Simulation summary

formula & case & theory & remark & stable charge state at the VBM of amorphous InGaZnO$_{4}$ [e] & thermodynamically stable charge state for E$_{F}$ at the a-InGaZnO$_{4}$ CBM [e] \\
\hline
carbon interstitial close to the amorphous SiO$_{2}$/amorphous InGaZnO$_{4}$ interface & 1.4 Å into amorphous InGaZnO$_{4}$ from interface 2, bonded to 1 Ga + 2 O at charge +2 and to 2 O + 1 Zn at charge 0 & HSE & one site in one model; shallow levels aren't counted; includes a wider rearrangement of the stack; the defect moves or rebonds away from this site & 2 & 0.00 \\